- Cu4Si in I4/m: r2SCAN+SOC DOS within ~0.4 eV of E_F 0.243 states/eV per atom
- Hf2S4TaTe2 in P3m1, Nb atom occupying a Ta lattice site (Nb_Ta), 1 out of 4: r2SCAN+D3(BJ) DOS within ~0.4 eV of E_F 0.348 states/eV per atom
- AuCuInSn3 in P3m1, Bi atom occupying a Sn lattice site (Bi_Sn) (site 4 of 6), 1 out of 18: r²SCAN DOS within ~0.4 eV of E_F 0.365 states/eV per atom
- In3Mg3Rh in P6_3/mmc, Zn atom occupying an In lattice site (Zn_In), 1 out of 12: optPBE-vdW DOS within ~0.4 eV of E_F 0.395 states/eV per atom
- N3Nb2V in R32, neutral vanadium-on-Nb antisite, 24-atom host supercell: r²SCAN DOS within ~0.4 eV of E_F 0.176 states/eV per atom
- CoMgRuV in F-43m, neutral vacancy on the Mg sublattice (v_Mg), 32-atom host supercell: MVS DOS within ~0.4 eV of E_F 0.561 states/eV per atom
- Au4Ta in C2/m, neutral H at an interstitial site (H_i), 30-atom host supercell: r²SCAN DOS within ~0.4 eV of E_F 0.548 states/eV per atom
- Co5IrPtRhRu2 in Cm: vdW-DF-C09 DOS within ~0.4 eV of E_F 1.425 states/eV per atom, spin polarization P close to the Fermi level -11.86 %, highest spin moment of any atom 1.643 μB
- AlMg6Zn in P-6m2, neutral vacancy on the Zn sublattice (V_Zn), 48-atom host supercell: SG4 DOS within ~0.4 eV of E_F 0.379 states/eV per atom
- MoN2Ta3 in P3m1, P atom occupying a N lattice site (P_N) (next to 6 Ta), 1 out of 8: AM05 (remark: doubtful: the cell may not be fully relaxed) DOS within ~0.4 eV of E_F 0.556 states/eV per atom
- NiZnAl4 in Fddd, Si substituting for Al, 1 in 16: HSE DOS within ~0.4 eV of E_F 0.239 states/eV per atom
- Ba2La4O2Sb3 in I4/mmm: BEEF-vdW DOS within ~0.4 eV of E_F 0.470 states/eV per atom